First-principles data

B3LYP predicts that inverse perovskite Ba3PbO (Pm-3m, #221) (-2.4% biaxial strain in the (001) plane, other dimensions held) has a calculated band gap of 0.45 eV.